DFT results

Calculations on the product complex of the gas-phase ligand exchange Pt(MeCp)(CH3)3 + AlH3 → PtH(CH3)3 + AlH2(MeCp) (singlet) with PW6B95-D3(BJ)//ωB97X-D3(BJ) (remark: not checked against measurements) yield a 298 K enthalpy referenced to the isolated reactants of -133.7 kJ/mol.

Calculations on an intermediate of the gas-phase silylation Rh(cod)Cp + SiH4 → Rh(SiH3)(cod) + CpH (singlet, whose only reacting bonds are the old Rh-C and the new Rh-Si; cod: 1,5-cyclooctadiene) with PBE0-D3(BJ)//ωB97X-D3(BJ) (remark: not checked against measurements) yield a 298 K enthalpy referenced to the isolated reactants of 71.4 kJ/mol.

With r2SCAN-D4//ωB97X-D3(BJ), we obtain for the reactant complex of the gas-phase silylation RhCl3 + Si2H6 → Rh(SiH3)Cl2 + SiH3Cl (singlet) (remark: not checked against measurements; a ground state's spin is unsure) a 298 K enthalpy referenced to the isolated reactants of -115.2 kJ/mol.

Calculations on the reactant-complex minimum on the gas-phase potential energy surface for HfI4 + Si(OH)(CH3)(OSiH3)2 → Hf(OSi(CH3)(OSiH3)2)I3 + HI (singlet; second reactant: a molecular model of a silanol beside a methyl; surface modeled: a low-k organosilicate) with PW6B95-D3(BJ)//ωB97X-D3(BJ) (remark: not checked against measurements) yield a 298 K enthalpy referenced to the isolated reactants of -83.6 kJ/mol.

Calculations on the product complex (PC) for the ligand exchange AlF3(g) + TiCl4(g) → AlClF2(g) + TiCl3F(g) (singlet) with r2SCAN-D4//ωB97X-D3(BJ) (remark: not checked against measurements) yield a 298 K enthalpy referenced to the isolated reactants of -114.1 kJ/mol.

Calculations on the product complex (PC) for the ligand exchange NbBr5(g) + Al(CH3)2Cl(g) → NbBr4Cl(g) + Al(CH3)2Br(g) (singlet) with PW6B95-D3(BJ)//ωB97X-D3(BJ) (remark: not checked against measurements) yield a 298 K enthalpy referenced to the isolated reactants of -90.3 kJ/mol.

Calculations on an intermediate of the gas-phase silylation Mo(CH2CHCH2)Cp(CO)2 + Si2H6 → Mo(SiH3)Cp(CO)2 + SiH3CH2CHCH2 (singlet, whose only reacting bonds are the old Mo-C and the new Mo-Si, off the path) with PBE0-D3(BJ)//ωB97X-D3(BJ) (remark: not checked against measurements) yield a 298 K enthalpy referenced to the isolated reactants of 68.3 kJ/mol.

With r2SCAN-D4//ωB97X-D3(BJ), we obtain for the product complex of the gas-phase reaction Hf(CH3O)3Cp + SiF(OH)(OSiH3)2 → Hf(OSiF(OSiH3)2)(CH3O)2Cp + CH3OH (singlet; second reactant: a molecular model of a silanol beside a fluoride; surface modeled: silica) (remark: not checked against measurements) a 298 K enthalpy referenced to the isolated reactants of -82.1 kJ/mol.

Calculations on the reactant complex of the gas-phase addition MoO2(acac)2 + HCl → MoO(acac)2(OH)Cl (singlet; acac: acetylacetonate) with r2SCAN-D4//ωB97X-D3(BJ) (remark: not checked against measurements) yield a 298 K enthalpy referenced to the isolated reactants of -34.3 kJ/mol.

Calculations on an intermediate of the gas-phase reaction Hf(CH3O)(MeCp)2(CH3) + Si(NH2)4 → Hf(MeCp)2(CH3)(NH2) + Si(NH2)3(OCH3) (singlet, with both the old and the new bonds; second reactant: a molecular model of an amino group; surface modeled: silicon nitride) with PW6B95-D3(BJ)//ωB97X-D3(BJ) (remark: not checked against measurements) yield a 298 K enthalpy referenced to the isolated reactants of -20.2 kJ/mol.

Calculations on the complex of MoBr3 with SiH3Br produced in the gas-phase abstraction reaction between MoBr4 and SiH3 (quartet) with r2SCAN-D4//ωB97X-D3(BJ) (remark: not checked against measurements) yield a 298 K enthalpy referenced to the isolated reactants of -94.9 kJ/mol.

With ωB97M-V//ωB97X-D3(BJ), we obtain for an intermediate formed when SiH2Cl2 oxidatively adds to RhCl(PF3) in the gas phase to afford RhH(SiHCl2)Cl(PF3) (triplet, with both the old and the new bonds) (remark: not checked against measurements) a 298 K enthalpy referenced to the isolated reactants of -50.9 kJ/mol.

With PW6B95-D3(BJ)//ωB97X-D3(BJ), we obtain for the post-reaction complex of the silylation ZrCl4 + SiHCl3 → Zr(SiCl3)Cl3 + HCl in the gas phase (singlet) (remark: not checked against measurements) a 298 K enthalpy referenced to the isolated reactants of 148.7 kJ/mol.

Calculations on the product complex of the gas-phase ligand exchange SiH2I2 + Al(C2H5)3 → SiHI2CH2CH3 + AlH(C2H5)2 (singlet) with PW6B95-D3(BJ)//ωB97X-D3(BJ) (remark: not checked against measurements) yield a 298 K enthalpy referenced to the isolated reactants of -68.4 kJ/mol.

With PBE0-D3(BJ)//ωB97X-D3(BJ), we obtain for the product complex of the gas-phase ligand exchange MoO2Br2 + SiH(CH3)3 → MoH(O)2Br + SiBr(CH3)3 (singlet) (remark: not checked against measurements) a 298 K enthalpy referenced to the isolated reactants of -1.7 kJ/mol.

Calculations on the product complex of the gas-phase protolysis Ir(EtCp)(chd) + CH3OH → Ir(CH3O)(chd) + EtCpH (singlet; EtCpH: 1-ethylcyclopentadiene, chd: 1,3-cyclohexadiene) with r2SCAN-D4//ωB97X-D3(BJ) (remark: not checked against measurements) yield a 298 K enthalpy referenced to the isolated reactants of 53.8 kJ/mol.

Calculations on the product complex of the gas-phase silylation Cu(Me-amd) + SiH4 → Cu(SiH3) + HMe-amd (singlet; HMe-amd: N,N'-dimethylacetamidine, Me-amd: N,N'-dimethylacetamidinate) with PW6B95-D3(BJ)//ωB97X-D3(BJ) (remark: not checked against measurements) yield a 298 K enthalpy referenced to the isolated reactants of -151.3 kJ/mol.

Calculations on the reactant complex of the gas-phase abstraction MoO2F2 + SiH3 → MoO2F + SiH3F (doublet) with PW6B95-D3(BJ)//ωB97X-D3(BJ) (remark: not checked against measurements) yield a 298 K enthalpy referenced to the isolated reactants of -24.2 kJ/mol.

Calculations on the reactant complex of the gas-phase reaction Hf(CH3O)3Cp + Si(NH2)4 → Hf(NHSi(NH2)3)(CH3O)2Cp + CH3OH (singlet; second reactant: a molecular model of an amino group; surface modeled: silicon nitride) with PBE0-D3(BJ)//ωB97X-D3(BJ) (remark: not checked against measurements) yield a 298 K enthalpy referenced to the isolated reactants of -47.0 kJ/mol.

With ωB97M-V//ωB97X-D3(BJ), we obtain for the pre-reaction complex of the gas-phase ligand exchange SiH2Cl2 + AlI3 → SiHCl2I + AlHI2 (singlet) (remark: not checked against measurements) a 298 K enthalpy referenced to the isolated reactants of -36.0 kJ/mol.

With PW6B95-D3(BJ)//ωB97X-D3(BJ), we obtain for the reactant complex of the gas-phase oxidative addition RhCp(CO) + HCl → RhHCpCl(CO) (singlet) (remark: not checked against measurements) a 298 K enthalpy referenced to the isolated reactants of -60.9 kJ/mol.

With r2SCAN-D4//ωB97X-D3(BJ), we obtain for the reactant complex of the gas-phase oxidative addition WCp2 + Si2H6 → W(SiH3)2Cp2 (triplet) (remark: not checked against measurements; strong spin-orbit coupling is left out) a 298 K enthalpy referenced to the isolated reactants of -8.5 kJ/mol.

With PBE0-D3(BJ)//ωB97X-D3(BJ), we obtain for the reactant complex of the gas-phase insertion Al(CH3CH(CH3)O)(CH3)2 + SiCl2 → Al(CH3CH(CH3)O)(SiCl2CH3)(CH3) (singlet) (remark: not checked against measurements) a 298 K enthalpy referenced to the isolated reactants of -73.9 kJ/mol.

Calculations on an intermediate of the gas-phase ligand exchange Ni(CH2CHCH2)Cp + AlH3 → NiH(CH2CHCH2) + AlH2Cp (singlet, with both the old and the new bonds) with PBE0-D3(BJ)//ωB97X-D3(BJ) (remark: not checked against measurements) yield a 298 K enthalpy referenced to the isolated reactants of -92.2 kJ/mol.